First-principles data

HSE06-D3(BJ)//r2SCAN+rVV10 predicts that the etch step (*O)3Si(CH3) + HCl(g) → (*O)2SiCl(CH3) + *OH (HCl breaking the Si-O back bond) on amorphous SiO2 functionalized with Si-CH3 at 4.1 groups per nm² (reacting Si initially has nearest neighbors O at 1.62, 1.64 and 1.67 Å and C at 1.85 Å and loses its bond to the one at 1.62 Å, 1.45 nm² cell) (remark: r2SCAN+rVV10 missed its lab check on barriers; a higher saddle may lie on the way; may include the release of crowding strain; one patch of a glass that a learned potential made; one site of one small amorphous model; the saddle covers only part of the step) has a reaction barrier measured from the adsorbed initial state of 1.24 eV, an E_TS (relative to separated reactants) of 0.91 eV and a ΔE‡_rev of 0.31 eV.
DLPNO-CCSD(T)/CBS//B3LYP-D4 plus ωB97M-V/SMD solvation predicts that Si–O bond cleavage in Si(OH)F2-OSiH3 (a cluster model of SiO2) by HF2⁻ in aqueous solution (1 M etchant, 3 more waters treated explicitly, associative channel) (remark: this method missed its lab check) has a complexation free energy at 25 °C (reactant complex minus separated reactants) of 19.7 kJ mol⁻¹, a Gibbs free energy of the first transition state (Si-F bond formation) relative to the separated reactants at 25 °C of 35.2 kJ mol⁻¹, a ΔG(INT1, adduct) at 25 °C relative to separated reactants of -1.1 kJ mol⁻¹, a free energy of the Si–F bond-forming/H-transfer transition state TS2 at 25 °C relative to the reactants at infinite separation of 36.9 kJ mol⁻¹, a Gibbs free energy of the second intermediate (adduct) relative to the separated reactants at 25 °C of 22.2 kJ mol⁻¹ and a ΔG(INT3, adduct) vs. separated reactants at 25 °C of 3.3 kJ mol⁻¹.
scalar-relativistic r2SCAN predicts that an isolated neutral Br–Tc atom pair (lowest-lying state found, unrestricted orbitals) has a number of excess majority-spin electrons at a distance of 1.3 Å of 0.00, a number of excess majority-spin electrons at a distance of 1.4 Å of 0.00, a number of excess majority-spin electrons at a distance of 1.5 Å of 2, a number of excess majority-spin electrons at a distance of 1.6 Å of 4, a number of excess majority-spin electrons at a distance of 1.8 Å of 4 and a number of excess majority-spin electrons at a distance of 2 Å of 4.
B2GP-PLYP-D3(BJ)//ωB97X-D3(BJ) predicts that the electron-attachment-induced cleavage of vapor-phase CH2CN into neutral CHCN and the atomic hydrogen anion (parent molecule: cyanomethyl radical) (remark: not checked against measurements; spin-contaminated) has a 0 K thermochemical limit for the reaction of 3.94 eV.